First-principles data

| compound | symmetry | theory | min. optical phonon freq. at Γ (imag. as negative) [cm-1] |
|---|---|---|---|
| B2 C1 Hf3 | I4/mmm, tetragonal | SevenNet-l3i5 (machine-learned potential) | 78.66 |
| Cu1 Ga1 W2 | Pmmm, orthorhombic | DFT-PBEsol | -52.91 |